First-principles data

## wurtzite AlN (P63mc), Y on Al's site next to a vacancy of Al, charge 0, spin 3/2, about Cs symmetry, nucleus: Al with 4 N at 1.87 to 1.89 Å, 1.89 Å from the atom with the most spin, mean of 2 alike
PBEsol on HSE06 geometries results
aluminum-27 nuclear quadrupole coupling eQV_zz/h: 3.44 MHz
integrated spin magnetization in the atom's Voronoi volume: 0.005 electrons